Computed values

We ran r²SCAN on polar orthorhombic (Pca21) HfO2 with Ca on 3.12% of the cation sites and W on 3.12% of the cation sites (stress-free, one quasi-random Hf30CaWO64 cell, single domain, axis 1 the long one and 3 along the polarization as counted from fluorite) (remark: not checked against measurements) and found that its elastic constant C44 is 93 GPa, its elastic constant C55 is 86 GPa and its elastic constant C66 is 129 GPa.

When polar orthorhombic (Pca21) ZrO2 with Zn on 6.25% of the cation sites and W on 6.25% of the cation sites (stress-free, one quasi-random Zr28Zn2W2O64 cell, single domain, axis 1 the long one and 3 along the polarization as counted from fluorite) is calculated with r²SCAN (remark: not checked against measurements), the elastic constant C44 is 77 GPa, the elastic constant C55 is 66 GPa and the elastic constant C66 is 97 GPa.

When cation-codoped polar orthorhombic HfO<sub>2</sub> containing Al (12.5% of cation sites) and Mo (6.25% of cation sites) (stress-free, one Hf<sub>26</sub>Al<sub>4</sub>Mo<sub>2</sub>O<sub>64</sub> SQS, monodomain, 1 = long axis, 3 = polarization direction with fluorite as the nonpolar reference) is calculated with GGA-PBEsol (remark: not checked against measurements), the elastic constant C44 is 69 GPa, the elastic constant C55 is 46 GPa and the elastic constant C66 is 90 GPa.

We ran GGA-PBEsol on polar orthorhombic (Pca21) Hf<sub>0.5</sub>Zr<sub>0.5</sub>O<sub>2</sub> with Ba on 6.25% of the cation sites and compensating vacancies on 3.12% of the O sites ((111)-oriented film, ε = 0% (biaxial), one Hf<sub>15</sub>Zr<sub>15</sub>Ba<sub>2</sub>O<sub>62</sub> special quasirandom structure, monodomain, x1 along the long cell axis, x3 along P referenced to fluorite) (remark: not checked against measurements) and found that its elastic constant C44 is 81 GPa, its elastic constant C55 is 74 GPa and its elastic constant C66 is 98 GPa.

We ran r²SCAN on polar orthorhombic (Pca21) ZrO<sub>2</sub> with Sc on 12.5% of the cation sites and compensating vacancies on 3.12% of the O sites ((001)-oriented film, ε = +2% (biaxial), one Zr<sub>28</sub>Sc<sub>4</sub>O<sub>62</sub> special quasirandom structure, monodomain, x1 along the long cell axis, x3 along P referenced to fluorite) (remark: not checked against measurements; the polar phase is strongly distorted) and found that its elastic constant C44 is 65 GPa, its elastic constant C55 is 30 GPa and its elastic constant C66 is 65 GPa.

We ran GGA-PBEsol on cation-codoped polar orthorhombic HfO<sub>2</sub> containing Ca (6.25% of cation sites) and W (6.25% of cation sites) (stress-free, one Hf<sub>28</sub>Ca<sub>2</sub>W<sub>2</sub>O<sub>64</sub> SQS, monodomain, 1 = long axis, 3 = polarization direction with fluorite as the nonpolar reference) (remark: not checked against measurements) and found that its elastic constant C44 is 84 GPa, its elastic constant C55 is 83 GPa and its elastic constant C66 is 121 GPa.

We ran HSE on Pca21-phase Hf<sub>0.5</sub>Zr<sub>0.5</sub>O<sub>2</sub> doped with 6.25% Al and 3.12% Ti (cation-site basis) and containing 1.56% compensating O vacancies (O-site basis) (stress-free, one Zr<sub>15</sub>Hf<sub>14</sub>Al<sub>2</sub>TiO<sub>63</sub> SQS, monodomain, 1 = long axis, 3 = polarization direction with fluorite as the nonpolar reference) (remark: not checked against measurements) and found that its elastic constant C44 is 74 GPa, its elastic constant C55 is 42 GPa and its elastic constant C66 is 93 GPa.

When cation-codoped polar orthorhombic Hf<sub>0.5</sub>Zr<sub>0.5</sub>O<sub>2</sub> containing Si (3.12% of cation sites) and Ce (3.12% of cation sites) (stress-free, one Hf<sub>15</sub>Zr<sub>15</sub>SiCeO<sub>64</sub> SQS, monodomain, 1 = long axis, 3 = polarization direction with fluorite as the nonpolar reference) is calculated with r²SCAN+rVV10 (remark: not checked against measurements), the elastic constant C44 is 89 GPa, the elastic constant C55 is 89 GPa and the elastic constant C66 is 124 GPa.